We ran PET-OMat-S (machine-learned potential) on Hf₃Zr₃AuSb₂ in P6̄2m and found that its shear modulus (Hill average) is 44.87 GPa, its Young's modulus (Hill average) is 119.1 GPa, its elastic constant C11 is 192.6 GPa, its elastic constant C12 is 77.95 GPa, its elastic constant C13 is 102.2 GPa and its elastic constant C33 is 115.0 GPa.
We ran vdW-DF3-opt1 on La₂Pd₂Ge in P4/mbm and found that its computed band gap is 0.00 eV.
We ran DFT (PBEsol) on Al substituting for Pt in Ca2Pt3Sn in R-3m (1 in 12) and found that its substitution energy is 0.39 eV.
We ran r2SCAN meta-GGA on SrCuZn2Ga in Imm2 and found that its volume is 19.4 Å³/atom.
We ran HSE06+D3 on an ultrathin sheet of CdI2-type CaI₂ in P3̄m1 (4 layers) and found that its computed smallest direct gap is 5.337 eV.
We ran r2SCAN meta-GGA on the Br_Te defect in Li₂PdTeO₆ in R3 (1 in 4) and found that its substitution energy is 7.11 eV.
We ran r2SCAN meta-GGA on F substituting for O in Zr3O in P6322 (1 in 6) and found that its substitution energy is 1.86 eV.
When the (001) surface of YPdAl in Pnma (3.8 Å film) is calculated with HSE06 hybrid DFT, the density of states within about 0.2 eV of the Fermi level is 0.623 states/eV per atom.
When the (110) surface plane of HfAgZn in I4mm (10.8 Å film) is calculated with mBEEF (remark: doubtful: it includes the strain energy of another functional's geometry), the surface energy is 1.33 J/m2.
We ran HSE06 hybrid DFT on the (101̄0) surface plane of HfMoAs in P6̄2m (18.3 Å film) and found that its work function is 3.81 eV.
We ran rVV10 on an ultrathin sheet of Nb₃SBr₇ in P3m1 (2 layers) (remark: doubtful: the gap is so narrow that the bands may be crossed or inverted) and found that its computed smallest direct gap is 0.072 eV.
We ran MS1 on GaIn₃N₃As in Pm and found that its density of states within about 0.4 eV of the Fermi level is 0.088 states/eV per atom.
We ran r2SCAN+D4 on the Oᵢ (q = 0) defect in Bi₂InO₄F in C2/m (24-atom cell, from the pure elements) and found that its formation energy is 1.93 eV.
We ran DFT (PBEsol) on the Li_Cd defect in Rb₂SrCdAs₂ in P4̄m2 (1 in 4) and found that its net spin moment of the cell is 0.992 μB and its largest spin moment on one atom is 0.114 μB.
When the V_As (q = 0) defect (site 1 of 3) in In₂Al₃As₃Sb₂ in Imm2 (50-atom cell, from the pure elements) is calculated with HSE06 hybrid DFT (remark: doubtful: it includes the strain energy of another functional's geometry), the formation energy is 3.47 eV.
When the (11-20) surface of Sc4Pt2AgZn in R-3m (9.3 Å film) is calculated with HSE06 hybrid DFT, the density of states within about 0.2 eV of the Fermi level is 0.634 states/eV per atom.